DFT results

RhLaSbO6 (P312, trigonal) / r2SCAN / mean phonon frequency: 359 cm-1 / Debye temperature of the mean phonon frequency: 689 K / widest phonon gap: 112 cm-1 / zero point energy: 66.8 meV/atom / isochoric specific heat at 298 K: 0.371 J/(g K)
ordered Sr3.5Ca0.5PtO6 (R32, rhombohedral) / r2SCAN / mean phonon frequency (Sr): 146 cm-1 / mean phonon frequency (Ca): 255 cm-1 / mean phonon frequency (Pt): 190 cm-1 / mean phonon frequency (O): 387 cm-1
DyTaO4 (C2/c) / r2SCAN / mean phonon frequency (Dy): 140 cm-1 / mean phonon frequency (Ta): 186 cm-1 / mean phonon frequency (O): 462 cm-1
Mo2MgO7 (P2_1/c, monoclinic) / r2SCAN / mean phonon frequency (Mg): 315 cm-1 / mean phonon frequency (Mo): 294 cm-1 / mean phonon frequency (O): 440 cm-1
BaBePO4F (Cc, monoclinic) / r2SCAN / mean phonon frequency (Ba): 89 cm-1 / mean phonon frequency (Be): 697 cm-1 / mean phonon frequency (P): 652 cm-1 / mean phonon frequency (O): 526 cm-1 / mean phonon frequency (F): 284 cm-1
Mo3V (Fm-3m, cubic) / r2SCAN / mean phonon frequency (V): 247 cm-1 / mean phonon frequency (Mo): 202 cm-1
AgB4O6F (C2, monoclinic) / r2SCAN+rVV10 / mean phonon frequency (Ag): 78 cm-1 / mean phonon frequency (B): 909 cm-1 / mean phonon frequency (O): 581 cm-1 / mean phonon frequency (F): 331 cm-1
ordered Ba0.5Sr0.5CuSF (P4mm, tetragonal) / r2SCAN / mean phonon frequency (Ba): 108 cm-1 / mean phonon frequency (Sr): 132 cm-1 / mean phonon frequency (Cu): 84 cm-1 / mean phonon frequency (S): 215 cm-1 / mean phonon frequency (F): 256 cm-1
GaMg2AgTe4 (I-42m, tetragonal) / r2SCAN+rVV10 / mean phonon frequency (Ag): 75 cm-1 / mean phonon frequency (Mg): 231 cm-1 / mean phonon frequency (Ga): 162 cm-1 / mean phonon frequency (Te): 103 cm-1
TaLi5O5 (C2/c, monoclinic) / r2SCAN / mean phonon frequency (Li): 402 cm-1 / mean phonon frequency (Ta): 188 cm-1 / mean phonon frequency (O): 431 cm-1
Mg6SeS5 (C2/m, monoclinic) / r2SCAN / mean phonon frequency (Mg): 219 cm-1 / mean phonon frequency (Se): 147 cm-1 / mean phonon frequency (S): 227 cm-1
Cd2MgTe3 (Cc, monoclinic) / r2SCAN+rVV10 / mean phonon frequency (Mg): 229 cm-1 / mean phonon frequency (Cd): 94 cm-1 / mean phonon frequency (Te): 103 cm-1
γ-MoNa2O4 / r2SCAN / mean phonon frequency (Na): 165 cm-1 / mean phonon frequency (Mo): 288 cm-1 / mean phonon frequency (O): 418 cm-1
ordered Ba0.25Sr0.75ZrO3 (Pm, monoclinic) / r2SCAN / mean phonon frequency (Ba): 113 cm-1 / mean phonon frequency (Sr): 120 cm-1 / mean phonon frequency (Zr): 232 cm-1 / mean phonon frequency (O): 374 cm-1
Ba3DyRu2O9 (P63/mmc) / r2SCAN / mean phonon frequency (Ba): 90 cm-1 / mean phonon frequency (Dy): 153 cm-1 / mean phonon frequency (Ru): 268 cm-1 / mean phonon frequency (O): 382 cm-1
Ga4Fe3 (C2/m, monoclinic) / r2SCAN / mean phonon frequency (Fe): 207 cm-1 / mean phonon frequency (Ga): 154 cm-1